Simulation summary

Q: What does PBEsol give for the band of the Hf-O stretch of O bonded to Hf and two Zr (one mode per cell) at the reacting site after the step O-H* + HfCl4 → O-HfCl3* + HCl on (-111) facet of monoclinic ZrO2 hydroxylated to 4.5 bridging OH sites per nm² (computational cell 1.3 nm² in area) (remark: such values missed their lab check in r2SCAN+rVV10; the product may have lower forms)?
A: The harmonic wavenumber is 639 cm-1.

Q: What does PBEsol give for the band of the bend of OH bonded to Si (mixed with the Si-O stretch of OH bonded to Si; 2 modes per cell) at the reacting site after the step O-H* + SiH3(NiPr2) → O-SiH3* + HNiPr2 on α-cristobalite SiO2(101) surface with 4.9 single silanol groups per nm² (computational cell 1.6 nm² in area) (remark: such values missed their lab check in r2SCAN+rVV10; another conformer than in r2SCAN+rVV10; the product may have lower forms)?
A: The harmonic wavenumber (intensity-weighted mean) is 873 cm-1.

Task: estimate the r2SCAN+rVV10 result for the band of the bend of OH bonded to Ga and In (the 3rd highest in wavenumber of 4 such; one mode per cell) at the reacting site before the step O-SiH2(NEt2)* + H2O → O-SiH2(OH)* + HNEt2 (earlier: SiH2(NEt2)2 binds at O-H and loses NEt2 as HNEt2) on a-InGaZnO4 surface at a coverage of 6.9 OH/nm² (computational cell 1.2 nm² in area) (remark: such values missed their lab check in r2SCAN+rVV10; one small patch, and a learned potential made the glass).
Answer: harmonic wavenumber 812 cm-1 and harmonic wavenumber with D in place of H 634 cm-1

Task: estimate the rev-vdW-DF2 result for the band of the symmetric N-C stretch of CH3 bonded to N (mixed with the rock of CH3 bonded to N; 3 modes per cell) at the reacting site after the step Si-H* + Hf(NMe2)4 → Si-Hf(NMe2)3* + HNMe2 on 4H-SiC(0001), with one H on each top Si atom (1.0 nm² cell) (remark: the product may have lower forms).
Answer: harmonic wavenumber (intensity-weighted mean) 939 cm-1